| formula | case | method | remark | result |
|---|---|---|---|---|
| F on O's site in amorphous In-Ga oxide (In:Ga = 3:1) | at an O site originally bonded to Ga at 1.93 Å, Ga at 1.93 Å, In at 2.13 Å | HSE06 | a learned potential made the glass; not checked against measurements; one site in one model | reaction energy for filling the oxygen vacancy with ½F2 (charge state 0 → +1, Fermi level at the CBM, negative if favorable) -4.51 eV; reaction energy for filling the oxygen vacancy with ½F2 (charge state +2 → +1, Fermi level at the CBM, negative if favorable) -3.41 eV |
| one F atom replacing one O atom in amorphous In-Zn oxide (In:Zn atomic ratio 5:1) | at an O site originally bonded to In at 2.04 Å, In at 2.11 Å, In at 2.15 Å | HISS | a learned potential made the glass; not checked against measurements; one site in one model | reaction energy for filling the oxygen vacancy with ½F2 (charge state 0 → +1, Fermi level at the CBM, negative if favorable) -4.78 eV; reaction energy for filling the oxygen vacancy with ½F2 (charge state +2 → +1, Fermi level at the CBM, negative if favorable) -5.02 eV |
| N_O defect in amorphous InGaZnO4 with a low mass density of 4.75 g cm⁻³ | at an O site originally bonded to Zn at 1.95 Å, Zn at 2.00 Å, Zn at 2.05 Å, In at 2.06 Å | HISS | a learned potential made the glass; not checked against measurements, and a related check on crystals missed; one site in one model | reaction energy for filling the oxygen vacancy with ½N2 (charge state 0 → -1, Fermi level at the CBM, negative if favorable) 0.18 eV; reaction energy for filling the oxygen vacancy with ½N2 (charge state +2 → -1, Fermi level at the CBM, negative if favorable) -0.81 eV |
| one N atom replacing one O atom in amorphous In-Zn oxide (In:Zn atomic ratio 2:1) | at an O site originally bonded to Zn at 2.07 Å, Zn at 2.10 Å, In at 2.17 Å, In at 2.32 Å | DD-PBE0 | a learned potential made the glass; not checked against measurements, and a related check on crystals missed; one site in one model | reaction energy for filling the oxygen vacancy with ½N2 (charge state +2 → -1, Fermi level at the CBM, negative if favorable) 1.38 eV |
| chlorine substituting for oxygen in amorphous Ga2O3 | at an O site originally bonded to Ga at 1.86 Å, Ga at 1.94 Å, Ga at 2.05 Å, Ga at 2.08 Å | HSE06 (relaxed in HSE06) | a learned potential made the glass; not checked against measurements; one site in one model; includes a lasting rearrangement of the glass; a lower form of another sort isn't counted | reaction energy for filling the oxygen vacancy with ½Cl2 (charge state 0 → +1, Fermi level at the CBM, negative if favorable) -0.44 eV; reaction energy for filling the oxygen vacancy with ½Cl2 (charge state +2 → +1, Fermi level at the CBM, negative if favorable) -1.70 eV |
| single Cl-for-O substitution in an amorphous oxide with cation composition In:Ga:Zn = 2:1:1 | at an O site originally bonded to In at 2.02 Å, In at 2.06 Å, In at 2.12 Å | DD-PBE0 | a learned potential made the glass; not checked against measurements; one site in one model | reaction energy for filling the oxygen vacancy with ½Cl2 (charge state 0 → +1, Fermi level at the CBM, negative if favorable) -0.36 eV; reaction energy for filling the oxygen vacancy with ½Cl2 (charge state +2 → +1, Fermi level at the CBM, negative if favorable) -1.59 eV |
| single N-for-O substitution in an amorphous oxide with cation composition In:Ga:Zn = 1:1:2 | at an O site originally bonded to Zn at 1.97 Å, In at 2.12 Å, In at 2.17 Å, In at 2.30 Å | HSE06 (relaxed in HSE06) | a learned potential made the glass; not checked against measurements, and a related check on crystals missed; one site in one model | reaction energy for filling the oxygen vacancy with ½N2 (charge state 0 → -1, Fermi level at the CBM, negative if favorable) 0.24 eV; reaction energy for filling the oxygen vacancy with ½N2 (charge state +2 → -1, Fermi level at the CBM, negative if favorable) 0.34 eV |
| N on O's site in amorphous In-Ga-Zn oxide (In:Ga:Zn = 4:2:3) | mean over sites | r²SCAN | a learned potential made the glass; not checked against measurements, and a related check on crystals missed; the sites that gave a value needn't be typical | reaction energy for filling the oxygen vacancy with ½N2 (charge state +2 → -1, Fermi level at the CBM, negative if favorable) 1.06 eV |
| one N atom replacing one O atom in amorphous In-Ga oxide (In:Ga atomic ratio 1:1) | at an O site originally bonded to Ga at 1.81 Å, In at 2.05 Å, In at 2.21 Å | HSE06 | a learned potential made the glass; not checked against measurements, and a related check on crystals missed; one site in one model | reaction energy for filling the oxygen vacancy with ½N2 (charge state 0 → -1, Fermi level at the CBM, negative if favorable) 1.13 eV; reaction energy for filling the oxygen vacancy with ½N2 (charge state +2 → -1, Fermi level at the CBM, negative if favorable) 1.07 eV |
| one F atom replacing one O atom in amorphous In-Zn oxide (In:Zn atomic ratio 1:1) | at an O site originally bonded to Zn at 1.97 Å, In at 2.17 Å, In at 2.17 Å, In at 2.22 Å | DD-PBE0 | a learned potential made the glass; not checked against measurements; one site in one model | reaction energy for filling the oxygen vacancy with ½F2 (charge state 0 → +1, Fermi level at the CBM, negative if favorable) -4.75 eV; reaction energy for filling the oxygen vacancy with ½F2 (charge state +2 → +1, Fermi level at the CBM, negative if favorable) -4.69 eV |
| single F-for-O substitution in an amorphous oxide with cation composition In:Ga:Zn = 3:1:1 | at an O site originally bonded to Zn at 1.91 Å, In at 2.02 Å, In at 2.03 Å | HSE06 (relaxed in HSE06) | a learned potential made the glass; not checked against measurements; one site in one model | reaction energy for filling the oxygen vacancy with ½F2 (charge state 0 → +1, Fermi level at the CBM, negative if favorable) -3.72 eV |
| one F atom replacing one O atom in amorphous In-Zn oxide (In:Zn atomic ratio 1:2) | at an O site originally bonded to Zn at 1.95 Å, In at 2.15 Å, In at 2.23 Å, Zn at 2.46 Å, In at 2.48 Å | r²SCAN | a learned potential made the glass; not checked against measurements; one site in one model | reaction energy for filling the oxygen vacancy with ½F2 (charge state 0 → +1, Fermi level at the CBM, negative if favorable) -5.29 eV; reaction energy for filling the oxygen vacancy with ½F2 (charge state +2 → +1, Fermi level at the CBM, negative if favorable) -3.25 eV |
| one N atom replacing one O atom in amorphous In-Zn oxide (In:Zn atomic ratio 1:3) | at an O site originally bonded to Zn at 1.95 Å, Zn at 1.98 Å, Zn at 2.01 Å, In at 2.22 Å | HSE06 | a learned potential made the glass; not checked against measurements, and a related check on crystals missed; one site in one model | reaction energy for filling the oxygen vacancy with ½N2 (charge state 0 → -1, Fermi level at the CBM, negative if favorable) -0.35 eV; reaction energy for filling the oxygen vacancy with ½N2 (charge state +2 → -1, Fermi level at the CBM, negative if favorable) -1.30 eV |
| F on O's site in amorphous In-Ga oxide (In:Ga = 2:1) | at an O site originally bonded to Ga at 1.85 Å, In at 2.17 Å, In at 2.18 Å, Ga at 2.23 Å | HSE06 (relaxed in HSE06) | a learned potential made the glass; not checked against measurements; one site in one model | reaction energy for filling the oxygen vacancy with ½F2 (charge state 0 → +1, Fermi level at the CBM, negative if favorable) -4.41 eV; reaction energy for filling the oxygen vacancy with ½F2 (charge state +2 → +1, Fermi level at the CBM, negative if favorable) -3.81 eV |
| single F-for-O substitution in an amorphous oxide with cation composition In:Ga:Zn = 3:2:1 | at an O site originally bonded to Ga at 1.85 Å, Ga at 1.88 Å, In at 2.20 Å | HISS | a learned potential made the glass; not checked against measurements; one site in one model | reaction energy for filling the oxygen vacancy with ½F2 (charge state 0 → +1, Fermi level at the CBM, negative if favorable) -4.83 eV; reaction energy for filling the oxygen vacancy with ½F2 (charge state +2 → +1, Fermi level at the CBM, negative if favorable) -4.88 eV |
| F on O's site in amorphous In-Ga-Zn oxide (In:Ga:Zn = 2:3:1) | at an O site originally bonded to Ga at 1.86 Å, Ga at 2.06 Å, In at 2.20 Å, In at 2.23 Å | DD-PBE0 | a learned potential made the glass; not checked against measurements; one site in one model | reaction energy for filling the oxygen vacancy with ½F2 (charge state 0 → +1, Fermi level at the CBM, negative if favorable) -3.74 eV; reaction energy for filling the oxygen vacancy with ½F2 (charge state +2 → +1, Fermi level at the CBM, negative if favorable) -5.06 eV |
| F on O's site in amorphous In-Ga-Zn oxide (In:Ga:Zn = 3:1:2) | at an O site originally bonded to In at 2.03 Å, In at 2.05 Å, In at 2.08 Å | HISS | a learned potential made the glass; not checked against measurements; one site in one model | reaction energy for filling the oxygen vacancy with ½F2 (charge state 0 → +1, Fermi level at the CBM, negative if favorable) -4.34 eV; reaction energy for filling the oxygen vacancy with ½F2 (charge state +2 → +1, Fermi level at the CBM, negative if favorable) -5.98 eV |
| single F-for-O substitution in an amorphous oxide with cation composition In:Ga:Zn = 1:4:1 | at an O site originally bonded to Ga at 1.81 Å, Ga at 1.87 Å, Zn at 1.94 Å | r²SCAN | a learned potential made the glass; not checked against measurements; one site in one model | reaction energy for filling the oxygen vacancy with ½F2 (charge state 0 → +1, Fermi level at the CBM, negative if favorable) -4.22 eV; reaction energy for filling the oxygen vacancy with ½F2 (charge state +2 → +1, Fermi level at the CBM, negative if favorable) -4.48 eV |
| one N atom replacing one O atom in amorphous Ga-Zn oxide (Ga:Zn atomic ratio 1:2) | at an O site originally bonded to Ga at 1.83 Å, Ga at 1.85 Å, Zn at 1.99 Å | HSE06 (relaxed in HSE06) | a learned potential made the glass; not checked against measurements, and a related check on crystals missed; one site in one model | reaction energy for filling the oxygen vacancy with ½N2 (charge state 0 → -1, Fermi level at the CBM, negative if favorable) -0.63 eV; reaction energy for filling the oxygen vacancy with ½N2 (charge state +2 → -1, Fermi level at the CBM, negative if favorable) -2.24 eV |
| one N atom replacing one O atom in amorphous Ga-Zn oxide (Ga:Zn atomic ratio 1:1) | at an O site originally bonded to Ga at 1.89 Å, Zn at 1.94 Å, Zn at 1.97 Å, Zn at 2.05 Å | HSE06 (relaxed in HSE06) | a learned potential made the glass; not checked against measurements, and a related check on crystals missed; one site in one model | reaction energy for filling the oxygen vacancy with ½N2 (charge state 0 → -1, Fermi level at the CBM, negative if favorable) -0.60 eV; reaction energy for filling the oxygen vacancy with ½N2 (charge state +2 → -1, Fermi level at the CBM, negative if favorable) -2.51 eV |
| one F atom replacing one O atom in amorphous Ga-Zn oxide (Ga:Zn atomic ratio 1:5) | at an O site originally bonded to Ga at 1.81 Å, Zn at 1.86 Å, Zn at 1.92 Å | HSE06 | a learned potential made the glass; not checked against measurements; one site in one model | reaction energy for filling the oxygen vacancy with ½F2 (charge state 0 → +1, Fermi level at the CBM, negative if favorable) -4.06 eV; reaction energy for filling the oxygen vacancy with ½F2 (charge state +2 → +1, Fermi level at the CBM, negative if favorable) -4.12 eV |
| one Cl atom replacing one O atom in amorphous In-Zn oxide (In:Zn atomic ratio 1:5) | at an O site originally bonded to Zn at 1.96 Å, Zn at 1.98 Å, Zn at 2.00 Å, In at 2.23 Å | HSE06 (relaxed in HSE06) | a learned potential made the glass; not checked against measurements; one site in one model | reaction energy for filling the oxygen vacancy with ½Cl2 (charge state 0 → +1, Fermi level at the CBM, negative if favorable) -2.07 eV; reaction energy for filling the oxygen vacancy with ½Cl2 (charge state +2 → +1, Fermi level at the CBM, negative if favorable) -2.29 eV |
| single N-for-O substitution in an amorphous oxide with cation composition In:Ga:Zn = 2:1:2 | at an O site originally bonded to Ga at 1.80 Å, Zn at 1.96 Å, In at 2.10 Å | r²SCAN | a learned potential made the glass; not checked against measurements, and a related check on crystals missed; one site in one model | reaction energy for filling the oxygen vacancy with ½N2 (charge state 0 → -1, Fermi level at the CBM, negative if favorable) 0.87 eV; reaction energy for filling the oxygen vacancy with ½N2 (charge state +2 → -1, Fermi level at the CBM, negative if favorable) 0.94 eV |
| single N-for-O substitution in an amorphous oxide with cation composition In:Ga:Zn = 1:3:2 | at an O site originally bonded to Ga at 1.89 Å, Zn at 1.99 Å, Zn at 1.99 Å, Zn at 2.00 Å | HSE06 | a learned potential made the glass; not checked against measurements, and a related check on crystals missed; one site in one model | reaction energy for filling the oxygen vacancy with ½N2 (charge state 0 → -1, Fermi level at the CBM, negative if favorable) -0.03 eV; reaction energy for filling the oxygen vacancy with ½N2 (charge state +2 → -1, Fermi level at the CBM, negative if favorable) 0.41 eV |
| F on O's site in amorphous In-Ga-Zn oxide (In:Ga:Zn = 4:1:1) | at an O site originally bonded to Zn at 1.96 Å, In at 2.09 Å, In at 2.14 Å, In at 2.20 Å | DD-PBE0 | a learned potential made the glass; not checked against measurements; one site in one model | reaction energy for filling the oxygen vacancy with ½F2 (charge state 0 → +1, Fermi level at the CBM, negative if favorable) -4.45 eV; reaction energy for filling the oxygen vacancy with ½F2 (charge state +2 → +1, Fermi level at the CBM, negative if favorable) -4.41 eV |
| F on O's site in amorphous In-Ga-Zn oxide (In:Ga:Zn = 2:1:3) | at an O site originally bonded to Zn at 1.98 Å, Zn at 2.02 Å, In at 2.07 Å, In at 2.23 Å | HSE06 | a learned potential made the glass; not checked against measurements; one site in one model | reaction energy for filling the oxygen vacancy with ½F2 (charge state 0 → +1, Fermi level at the CBM, negative if favorable) -4.10 eV; reaction energy for filling the oxygen vacancy with ½F2 (charge state +2 → +1, Fermi level at the CBM, negative if favorable) -5.32 eV |
| F on O's site in amorphous Ga-Zn oxide (Ga:Zn = 2:1) | at an O site originally bonded to Ga at 1.83 Å, Ga at 1.94 Å, Zn at 2.09 Å | DD-PBE0 | a learned potential made the glass; not checked against measurements; one site in one model | reaction energy for filling the oxygen vacancy with ½F2 (charge state 0 → +1, Fermi level at the CBM, negative if favorable) -3.56 eV; reaction energy for filling the oxygen vacancy with ½F2 (charge state +2 → +1, Fermi level at the CBM, negative if favorable) -6.05 eV |
| one F atom replacing one O atom in amorphous In-Ga oxide (In:Ga atomic ratio 1:5) | at an O site originally bonded to Ga at 1.84 Å, Ga at 1.87 Å, In at 2.09 Å | HSE06 | a learned potential made the glass; not checked against measurements; one site in one model; includes a lasting rearrangement of the glass | reaction energy for filling the oxygen vacancy with ½F2 (charge state 0 → +1, Fermi level at the CBM, negative if favorable) -4.06 eV; reaction energy for filling the oxygen vacancy with ½F2 (charge state +2 → +1, Fermi level at the CBM, negative if favorable) -5.56 eV |
| one F atom replacing one O atom in amorphous Ga-Zn oxide (Ga:Zn atomic ratio 5:1) | at an O site originally bonded to Ga at 1.85 Å, Ga at 1.85 Å, Ga at 1.89 Å | HSE06 | a learned potential made the glass; not checked against measurements; one site in one model; a lower form of another sort isn't counted | reaction energy for filling the oxygen vacancy with ½F2 (charge state 0 → +1, Fermi level at the CBM, negative if favorable) -2.90 eV; reaction energy for filling the oxygen vacancy with ½F2 (charge state +2 → +1, Fermi level at the CBM, negative if favorable) -3.24 eV |
| one F atom replacing one O atom in amorphous In-Ga oxide (In:Ga atomic ratio 1:2) | at an O site originally bonded to Ga at 1.84 Å, Ga at 1.88 Å, In at 2.17 Å | DD-PBE0 | a learned potential made the glass; not checked against measurements; one site in one model | reaction energy for filling the oxygen vacancy with ½F2 (charge state 0 → +1, Fermi level at the CBM, negative if favorable) -4.18 eV; reaction energy for filling the oxygen vacancy with ½F2 (charge state +2 → +1, Fermi level at the CBM, negative if favorable) -3.64 eV |
| single F-for-O substitution in an amorphous oxide with cation composition In:Ga:Zn = 1:3:6 | at an O site originally bonded to In at 2.12 Å, Zn at 2.15 Å, In at 2.29 Å, In at 2.41 Å | DD-PBE0 | a learned potential made the glass; not checked against measurements; one site in one model | reaction energy for filling the oxygen vacancy with ½F2 (charge state 0 → +1, Fermi level at the CBM, negative if favorable) -3.96 eV; reaction energy for filling the oxygen vacancy with ½F2 (charge state +2 → +1, Fermi level at the CBM, negative if favorable) -4.79 eV |
| nitrogen substituting for oxygen in amorphous In2O3 | at an O site originally bonded to In at 2.09 Å, In at 2.14 Å, In at 2.21 Å, In at 2.27 Å | HISS | a learned potential made the glass; not checked against measurements, and a related check on crystals missed; one site in one model | reaction energy for filling the oxygen vacancy with ½N2 (charge state 0 → -1, Fermi level at the CBM, negative if favorable) 0.54 eV; reaction energy for filling the oxygen vacancy with ½N2 (charge state +2 → -1, Fermi level at the CBM, negative if favorable) 0.52 eV |